Simulation summary

We ran the learned potential PET-MAD, at its own relaxed structure and not DFT's on mercury gallium selenide in P-42c, #112 and found that its MLIP-relaxed volume is 26.31 A^3/atom, its formation energy predicted by a machine-learning potential is -0.592 eV atom⁻¹ and its MLIP-predicted energy above the convex hull of competing phases is 23 meV per atom.
When SrAu2Al3 in P6/mmm, #191 is calculated with GGA-PBE, the mass density is 7.64 g cm⁻³, the cohesive energy is 3.54 eV atom⁻¹ and the D(EF) is 0.33 per eV per atom.
We ran r2SCAN+U+rVV10 on SrMn2O4 in R-3m, #166 (remark: the magnetic order is undecided) and found that its net magnetization is 0.00 μ_B/atom.
We ran r²SCAN on Tl2MgMnO6 in R-3 and found that its max. atomic moment is 2.49 Bohr magnetons, its magnetic polarization J is 0.00 T and its energy of the lowest non-ferromagnetic order relative to the ferromagnetic state is -17 meV per magnetic atom.
We ran r²SCAN on Cs2Al2Sb2O7 in P-3m1, #164 and found that its formation energy per atom is -2.27 eV atom⁻¹.
When Cu6NiS7 in P3m1 is calculated with r²SCAN, the energy relative to competing phases is 15 meV per atom, the cohesive energy is 3.79 eV atom⁻¹ and the D(EF) is 0.61 per eV per atom.
We ran GGA-PBE on NdPdSi in P6_3/mmc, #194 and found that its formation energy per atom is -0.89 eV atom⁻¹.
We ran HSE on LiCuNbBr7 in P1, #1 and found that its calculated minimum direct energy gap is 1.34 eV.